Formula & System & Theory & Remark & Result \\
\hline
gaseous GeMe3(SMe) & name: (methanethiolato)trimethylgermane & G0W0@ωB97X-D3(BJ)//ωB97X-D3(BJ) & - & E$_B$ of occupied level 1 (numbered from the HOMO, degenerate levels grouped) 8.7 eV; E$_B$ of occupied level 2 (numbered from the HOMO, degenerate levels grouped) 10.1 eV; E$_B$ of occupied level 3 (numbered from the HOMO, degenerate levels grouped) 10.8 eV; E$_B$ of occupied level 4 (numbered from the HOMO, degenerate levels grouped) 12.4 eV; E$_B$ of occupied level 5 (numbered from the HOMO, degenerate levels grouped) 13.9 eV; E$_B$ of occupied level 6 (numbered from the HOMO, degenerate levels grouped) 14.4 eV \\
regular Si-Si bond near the Si$_4$O$_5$N$_2$/Si(001) interface with an S atom added & z = 0.1 Å into amorphous Si$_4$O$_5$N$_2$, with z = 0 at interface 2 & HISS & one site in one model; a metastable level in HSE06; the passivant doesn't stay bonded at the defect; includes a wider rearrangement of the stack; the same calculation in HSE06 missed its lab check & (-1/-2) charge transition level above the Si VBM 1.36 eV \\